RPBE on rescaled r2SCAN geometries run on Al3Hf [I4/mmm], free-standing 1.28 nm diameter [110] nanowire, D022 structure, 42 atoms per repeat, as Al31Hf11 (remark: this method missed its lab check on elements' work functions) finished: WF = 3.85 eV
DFT-HSE06 run on h-BN [P63/mmc], Si on B's site, at the measured lattice, charge 0, spin 1/2, about C3v symmetry, nucleus: B with 3 N at 1.44 to 1.45 Å, 4.4 Å from the atom with the most spin, mean of 3 alike finished: ¹¹B quadrupolar coupling constant CQ = 3.71 MHz, ηQ = 0.01, net spin within the atom's Voronoi cell = 0.001 electrons, l = 1 component of the spin population in the atom's PAW sphere = 0.001 electrons
optB88-vdW//rev-vdW-DF2 run on adsorbed SiH3N(CH3)2 on CoSi(100) (mixed Co/Si termination, Cl precoverage 8.5 nm⁻²), in-plane cell area 1.17 nm² (remark: the same calculation in rev-vdW-DF2 missed its lab check on clean surfaces; the surface itself rearranges) finished: adsorption energy E_ads (negative = bound) = -0.56 eV
DD-PBE0 on HSE06 geometries run on Ge, (S_Ge + C_Ge) complex, at the measured lattice, charge +1, spin 1/2, about C3v symmetry, nucleus: Ge with 4 Ge at 2.44 to 2.45 Å, 6.37 Å from the atom with the most spin, mean of 3 alike finished: net spin within the atom's Voronoi cell = 0.007 electrons